formula, case, method, remark, highest harmonic wavenumber of H [cm-1], Bader charge of H [e]
interstitial H in amorphous InGaZnO4 (cooled at 3 K/ps), "charge -1, with H bonded to Zn at 1.69 Å, Zn at 1.87 Å, In at 2.18 Å, and 2.42 Å from the nearest O", r²SCAN, a learned potential made the glass; this method's wavenumbers just missed their lab check, 1360, -0.48